{"compound": "amorphous-phase Si4O5N2", "system": "reaction Si-O + HF → Si-F + H-O of one molecule with one Si-O bond, once the molecule has reacted with one 1.64 Å bond chosen for a low TS, where the attacked Si had bonds to 3 O and 1 N, and the leaving O to 2 Si with a bond angle of 125°", "method": "r2SCAN+rVV10", "remark": "a learned potential made the glass; the attacked bond doesn't fully break", "atoms-in-molecules (AIM) charge on the Si undergoing attack [e]": 3.24, "atoms-in-molecules (AIM) net charge of the leaving oxygen [e]": -1.52, "AIM charge on the fluorine atom from the reactant molecule [e]": -0.86, "net atomic charge of the transferred H from Bader analysis [e]": 0.69}
{"compound": "gas-phase reaction GeH3(OiPr) → GeH2 + iPrOH", "method": "PBE0-D3(BJ)", "remark": "not checked against measurements", "single-step barrier height in enthalpy at 298 K [kJ mol⁻¹]": 221.5, "STS − S_reactants at 298 K and 1 bar, single step [J/(mol K)]": -1}